Calculated properties

At the DFT-r2SCAN level, the CoZn₁₃ (001) surface (space group #12) (terminated by a half-occupied layer of Zn, with Zn and Zn beneath) shows a work function φ of 4.0 eV.